Simulation summary

## Y3Ni2Hg3 (P-62m, No. 189)
AM05 results
remark: doubtful: it includes the strain energy of another functional's geometry
formation energy from the elements: -0.50 eV/atom

## PdSi2 (C2/m, No. 12)
r2SCAN results
shortest interatomic distance involving Pd: 2.452 Å

## Al2Se5 (C2/m, No. 12)
r²SCAN+D3(BJ) results
effective mass of electrons: 0.29 m₀

## RbNa5As2 (Immm, No. 71)
HSE06 results
calculated energy gap: 0.38 eV